| Compound | Case | Theory | Remark | Energy of the transition state with respect to the separated reactants [eV] |
|---|---|---|---|---|
| amorphous HfO₂ film surface with an areal OH density of 6.7/nm² | reaction [C6H6N]* + InMe3 → Me* + [C6H6N]InMe2 (InMe3 = trimethylindium) at a full inhibitor layer of aniline (bound by aniline + OH* → C6H6N* + H2O; 4.2 per nm²), less one molecule per cell,, surface cell area 1.19 nm² | ωB97M-V//r2SCAN+rVV10 | not checked against measurements; from a constrained structure, not a true saddle; one patch of a glass that a learned potential made; the products lie above the transition state | 0.04 |